formula  space group  system  method  result
Co2Sb3  R-3c  -  PBEsol  DOS near E_F (about ±0.2 eV) 0.801 states/eV per atom
AlPt₃Fe₂  Cmmm  (010) surface, t_film = 17.5 Å  PBEsol  DOS near E_F (about ±0.2 eV) 0.681 states/eV per atom; electron spin polarization in an energy window around E_F -50.48 %; largest local spin magnetic moment μ_spin 3.119 μB
ScZr2Rh4Zn  R-3m  (11-20) surface, 11.2 Å film  PBEsol  DOS near E_F (about ±0.2 eV) 0.591 states/eV per atom
Al₂CuIrRu₂  P4/mmm  (101) surface, t_film = 8.4 Å  BEEF-vdW  DOS near E_F (about ±0.2 eV) 1.101 states/eV per atom
NbCuAl  I4mm  (110) surface, 12.2 Å film  HSE06  DOS near E_F (about ±0.2 eV) 0.356 states/eV per atom
Zn₂La₄O  I4/mmm  -  PBEsol  DOS near E_F (about ±0.2 eV) 0.641 states/eV per atom; G_VRH 20.59 GPa; VRH Young's modulus 55.42 GPa; elastic stiffness constant C11 110.3 GPa; elastic stiffness constant C12 24.92 GPa; elastic stiffness constant C13 42.80 GPa
Ba2SrGe6  Immm  -  PBEsol  DOS near E_F (about ±0.2 eV) 0.324 states/eV per atom; G_VRH 13.46 GPa; VRH Young's modulus 35.92 GPa; polycrystalline Poisson's ratio ν (Hill average) 0.334; longitudinal wave speed c_L in a polycrystal 3.274 km/s; polycrystalline transverse sound velocity 1.635 km/s
Y4RuPt3  P4/mmm  (110) surface, 4.8 Å film  r2SCAN  DOS near E_F (about ±0.2 eV) 0.670 states/eV per atom
Ta₂Ti₃C₄  C2/m  (001) surface, t_film = 13.0 Å  HSE06  DOS near E_F (about ±0.2 eV) 0.325 states/eV per atom
Ti3PdAl2  Cmmm  (100) surface, 7.6 Å film  r2SCAN  DOS near E_F (about ±0.2 eV) 1.171 states/eV per atom
Al₃Cu₂Sr₄  C2/m  (110) surface, t_film = 7.8 Å  HSEsol  DOS near E_F (about ±0.2 eV) 0.664 states/eV per atom
Pt3Ge2Si2  C2/m  -  r2SCAN  DOS near E_F (about ±0.2 eV) 0.266 states/eV per atom